DFT results

a-SiO2 with an OH site density of 4.1 sites/nm², reaction O-[C6H15Si]* + Ru(EtCp)2 → O-Ru(EtCp)* + [C6H15Si]EtCp (Ru(EtCp)2 = bis(ethylcyclopentadienyl)ruthenium) at a full inhibitor layer of butyl(dimethylamino)dimethylsilane (bound by SiMe2(nBu)(NMe2) + H* → SiC6H15* + C2H7N; 2.1 per nm²), 1.45 nm² cell by rev-vdW-DF2//r²SCAN+rVV10 (remark: not checked against measurements; from a constrained structure, not a true saddle; one patch of a glass that a learned potential made; the slab has a lower form) → energy of the transition state with respect to the separated reactants 3.56 eV, activation barrier relative to the adsorbed state 4.24 eV
non-crystalline Si3N4 with 4.3 surface NH2 and 4.3 surface NH per square nanometer, reaction [C4H8O]* + Ru(chd)(CO)3 → [C4H8O]Ru(chd)(CO)2* + CO (Ru(chd)(CO)3 = tricarbonyl(1,3-cyclohexadiene)ruthenium) at a full inhibitor layer of butanal (bound by butanal → C4H8O*; 0.9 per nm²), 1.16 nm² cell by ωB97M-V//r²SCAN+rVV10 (remark: not checked against measurements; a structure isn't fully relaxed; from a constrained structure, not a true saddle; its edge-sharing tetrahedra may be unusually reactive; one patch of a glass that a learned potential made; the slab has a lower form) → energy of the transition state with respect to the separated reactants 3.34 eV, activation barrier relative to the adsorbed state 4.23 eV
bare W(110) surface, reaction Hf(OtBu)4 → C16H35HfO4* + H* (by C-H scission; Hf(OtBu)4 = tetrakis(tert-butoxo)hafnium) at a full inhibitor layer of acetic acid (bound by AcOH → C2H3O2* + ½ H2; 7.4 per nm²), 1.48 nm² cell by optB88-vdW//r²SCAN+rVV10 (remark: not checked against measurements; from a constrained structure, not a true saddle; the inhibitors move aside, over an unknown barrier) → energy of the transition state with respect to the separated reactants 4.63 eV, activation barrier relative to the adsorbed state 5.65 eV, shift of the transition-state energy by the inhibitor, inhibited less uninhibited surface, each at its best site 6.98 eV
bare Ru(0001) surface, reaction [C6H15O3Si]* + Ru(tmm)(CO)3 → [C6H15O3Si]Ru(tmm)(CO)2* + CO (Ru(tmm)(CO)3 = tricarbonyl(trimethylenemethane)ruthenium) at a full inhibitor layer of trimethoxy(propyl)silane (bound by Si(nPr)(OMe)3 → SiC6H15O3* + ½ H2; 1.9 per nm²), 1.57 nm² cell by optB88-vdW//r²SCAN+rVV10 (remark: not checked against measurements; an unconfirmed saddle) → energy of the transition state with respect to the separated reactants 1.17 eV, activation barrier relative to the adsorbed state 1.82 eV
a-Al2O3 with an OH site density of 7.2 sites/nm², reaction O-H* + Hf(MeCp)2Me(OMe) → O-Hf(MeCp)2Me* + MeOH (Hf(MeCp)2Me(OMe) = methoxo(methyl)bis(methylcyclopentadienyl)hafnium), 2.22 nm² cell by r²SCAN+rVV10 (remark: this method missed its lab check on barriers; a lower path may exist; one patch of a glass that a learned potential made; the slab has a lower form) → energy of the transition state with respect to the separated reactants -0.71 eV
a-HfO2 with an OH site density of 6.7 sites/nm², reaction [C4H9O3P]H* + Hf(NEtMe)4 → [C4H9O3P]Hf(NEtMe)3* + HNEtMe (Hf(NEtMe)4 = tetrakis(ethylmethylamido)hafnium) at a full inhibitor layer of butylphosphonic acid (bound by BuPO3H2 + OH* → PC4H10O3* + H2O; 3.3 per nm²), less one molecule per cell,, 1.19 nm² cell by HSE06-D3(BJ)//r²SCAN+rVV10 (remark: not checked against measurements; an unconfirmed saddle; one patch of a glass that a learned potential made) → energy of the transition state with respect to the separated reactants -0.73 eV, activation barrier relative to the adsorbed state 0.69 eV